Calculated properties

[transition-state theory on optB88-vdW//r²SCAN+rVV10] methylated amorphous SiO2 with 2.8 Si-CH3/nm² and 1.4 OH/nm² (model of SiOCH), reaction O-H* + Ru(EtCp)(NC4H4) → O-Ru(EtCp)* + pyrrole (Ru(EtCp)(NC4H4) = (ethylcyclopentadienyl)(pyrrolyl)ruthenium) at a full inhibitor layer of (dimethylamino)trimethylsilane (bound by SiMe3(NMe2) + H* → SiC3H9* + C2H7N; 0.7 per nm²), 1.45 nm² cell, gas at 10 Pa (remark: not checked against measurements; from a constrained structure, not a true saddle; one patch of a glass that a learned potential made; the slab may have a lower form; the true top may be higher; with estimated vibrations): log10(r_net / s⁻¹) per site at 150 °C, competing reactions neglected = -10.5, log10(r_net / s⁻¹) per site at 250 °C, competing reactions neglected = -7.8, log10(r_net / s⁻¹) per site at 350 °C, competing reactions neglected = -6.1